According to PBEsol, orthorhombic TlK₂Br₃ (Immm, orthorhombic) has a bulk modulus of 17 GPa.

At the SevenNet-l3i5 (machine-learned potential) level, rhombohedral Ni₃Ru₂Co₂ (R3m, rhombohedral) shows a bulk modulus of 192 GPa.